We ran DFT (r2SCAN) on TaIr2Ge2 (Pnnm) and found that its interband ε_2 averaged over 800–2500 nm is 14.
When Mn2GaCrO6 (P1) is calculated with r²SCAN+U, the C24 is -4.0 GPa, the C25 is -16.5 GPa, the C26 is 7.6 GPa, the C34 is 20.7 GPa, the C35 is -4.3 GPa and the C36 is 3.3 GPa.
When Ni2PtIn (I4/mmm) is calculated with DFT (r2SCAN), the absolute value of eQV_zz/h at the indium nucleus is 47.6 MHz and the maximum indium nuclear quadrupole resonance (NQR) frequency is 7.94 MHz.
When ZrNiPtAl (F-43m) is calculated with DFT (r2SCAN), the lightness (L*) is 73, the a* (CIELAB colour) is -3, the CIE 1976 b* coordinate is 5 and the chroma in the CIE L*a*b* colour space is 6.